Simulation summary

HCl-covered Si(111):H (one H atop each top-layer Si atom, 1.7 adsorbed HCl per nm²), 1.15 nm² cell by HSE06//r2SCAN+rVV10 (remark: a rebuilt layer, which a real surface needn't reach; r2SCAN+rVV10 missed its lab check on level shifts) → ΔE_vac vs. the unmodified surface (referenced to the potential deep in the slab) 0.30 eV
amorphous indium gallium zinc oxide with an atomic ratio of In:Ga:Zn = 10:1:1, O atom (bonded to 4 In; 3.59 Å from the defect) at an O vacancy (charge +2; the missing O was bonded to 4 In; nearest metals In at 2.1 Å, In at 2.2 Å, In at 2.5 Å, In at 2.6 Å and Zn at 3.4 Å) by LAK on r2SCAN geometries (remark: such values missed their lab check; a learned potential made the glass) → oxygen-17 quadrupolar coupling C_Q 2.19 MHz
O-site C with added H close to the a-Al2O3/a-InGaZnO4 interface, 6.3 Å into the amorphous InGaZnO4 from interface 2 by HISS (remark: one site in one model; the defect moves or rebonds away from this site; an unsure charge correction; its depth differs with its charge; the passivant doesn't stay bonded at the defect; not checked against measurements) → energy of reaction for passivation, atoms referenced to H2 molecules, Fermi energy at midgap of a-InGaZnO4 (negative = exothermic) -1.36 eV
S migration (inward) at ZrSi2(021) (Si termination), axes c < a < b, 1.6 S atoms/nm², from its most stable site on the surface to that up to 2.58 Å deep by RPBE on rescaled rev-vdW-DF2 geometries (remark: not checked against measurements) → overall barrier height excluding zero-point energy 4.76 eV
gas-phase reaction Al(CH3O)(CH3)2 + CH3OH → Al(CH3O)2(CH3) + CH4 by PBE0-D3(BJ)//ωB97X-D3(BJ) (remark: the same calculation in ωB97M-V missed its lab check on activation energies) → enthalpy barrier at 298 K with respect to the free reactants on the singlet potential energy surface -22.5 kJ/mol
2H-AlN, Ni_{Al}, charge +1, spin 1, about C3v symmetry, nucleus: Ni with 4 N at 1.89 to 1.93 Å, part of the defect and with the most spin by PBEsol on HSE06 geometries (remark: transition-metal guests' couplings missed their lab check; may be spin-contaminated; much of the isotropic part may be the PAW potential's error; the orbital term is left out, and may be large) → Fermi contact term for ⁶¹Ni 34.9 MHz
SiH2(NEt2)2 adsorbed on Ge(100)-(2×1), with one H on each dimer atom, coverage 0.39 per nm², intact by r2SCAN+rVV10 → total Bader charge summed over the adsorbate atoms, net of nuclear charge -0.02 e, change in vacuum level on adsorption -0.18 eV
amorphous indium gallium zinc oxide with an atomic ratio of In:Ga:Zn = 4:2:3, In atom (bonded to 5 O; to 6 O without the defect; 2.45 Å from the defect) at an O vacancy (charge 0; the missing O was bonded to 1 In, 1 Ga and 1 Zn; nearest metals Ga at 1.7 Å, Zn at 1.9 Å, In at 2.4 Å, Zn at 3.0 Å and Zn at 3.5 Å) by LAK on r2SCAN geometries (remark: such values missed their lab check, which had only other elements; a learned potential made the glass) → quadrupole coupling constant C_Q of ¹¹⁵In -157 MHz
clean monoclinic HfO2(001) surface, C atom (in C5H7O2; bonded to 3 H and C; one of 2 alike) of reacted acetylacetone (enol) (split into C5H7O2 (on Hf) and H (on O)), coverage 0.95 per nm² by HSE06 ΔSCF on r2SCAN+rVV10 geometries (remark: not checked against measurements; the surface is metastable, as it has a lower form; other products may be lower) → core-level C 1s binding-energy shift relative to C bonded to 3 H and C in gaseous Hacac, a mean over 2 such atoms -0.08 eV
quartz (SiO2) (P3_221, no. 154), Cu_{i}–C_{Si} center, charge 0, C1 symmetry, local vibrational mode: the 3rd highest of 3, in a phonon gap by DFT-r2SCAN → fractional contribution of the defect's carbon atom to the kinetic energy of the mode 0.32, mode kinetic energy fraction on O at 1.29 Å from the defect's C 0.26, mode kinetic energy fraction on O at 1.28 Å from the defect's C 0.26, squared amplitude of the normalized mass-weighted eigenvector on a nearby Si atom (larger value of 2 such atoms) 0.06, mode kinetic energy fraction on the smaller contributor of 2 nearby Si atoms 0.06, inclination to the c axis of the motion of the carbon atom in the defect 89 degrees
the reaction SiH3CH3* → CH3* + SiH3* on Si-terminated MnP-type RhSi(011) (axes b < a < c) precovered with 12.6 Si per nm², 1.58 nm² cell by harmonic transition-state theory on optB88-vdW//rev-vdW-DF2 (remark: the same calculation in rev-vdW-DF2 missed its lab check on clean surfaces' barriers; the search may have missed a lower arrangement of the layer) → log10(kf/s⁻¹) at 200 °C -6.0, log10(kf/s⁻¹) at 300 °C -3.0, log10(kf/s⁻¹) at 400 °C -0.9, lg(k_rev/s⁻¹) at 300 °C, site-normalised, unit coverages -9.2, common logarithm of the reaction probability per molecule striking the surface from the gas at 300 °C -14.4
Ga-Zn-O in the amorphous phase (Ga:Zn at. ratio 1:1), 12 non-hydroxyl O atoms (those within 4 Å of the defect) at interstitial H (charge +1; as a hydroxyl; nearest metals Ga at 2.4 Å, Zn at 2.4 Å, Ga at 3.0 Å, Zn at 3.1 Å and Zn at 3.5 Å) by DFT-r2SCAN (remark: not checked against measurements; a learned potential made the glass; without the cell's charged background, about 0.2 eV higher per unit of positive charge) → average initial-state O 1s core-level binding energy shift relative to the same atoms in the defect-free structure 0.05 eV
4H-SiC(000-1):H (one H per top C atom) following adsorption of 2.0 H per square nanometre, removal of one surface atom as CH4(g), 0.98 nm² cell by r2SCAN+rVV10 (remark: not checked against measurements; a rebuilt layer, which a real surface needn't reach; an upper bound; on the hexagonally stacked one of this polytype's two terraces) → removal energy at the easiest site found, with any ligands taken from the surface 2.72 eV
α-Al2O3 (R-3c), Ge on Al's site next to Ge on Al's site, charge 0, atom: Ge with 6 O at 2.04 to 2.39 Å, part of the defect by PBEsol ΔSCF on r2SCAN geometries (remark: such values missed their lab check) → Ge 2p core-level binding energy shift relative to substitutional Ge on the Al site in charge state +1 -2.33 eV
cation-codoped polar orthorhombic ZrO2 containing Y (3.12% of cation sites) and V (3.12% of cation sites), stress-free, one quasi-random Zr30YVO64 cell, uniform polarization reversal with the polar and spacer layers swapping roles by DFT-PBEsol (remark: the same calculation in r2SCAN+rVV10 missed its lab check; real films switch at far lower fields) → intrinsic coercive field from the maximum slope of the switching path, forward 7.9 MV/cm, ideal coercive field from the steepest point of the switching energy profile, backward 8.3 MV/cm
alpha-GaN, In_{Ga}–Be_{Ga} center, charge 0, spin 1/2, about C1 symmetry, nucleus: In with 4 N at 2.10 to 2.12 Å, part of the defect, 3.82 Å from the atom with the most spin by r2SCAN on HSE06 geometries (remark: the isotropic part lacks core polarization) → Fermi contact hyperfine parameter a of ¹¹⁵In -5.65 MHz, anisotropic ¹¹⁵In hyperfine interaction constant b (A∥ = a + 2b) 0.35 MHz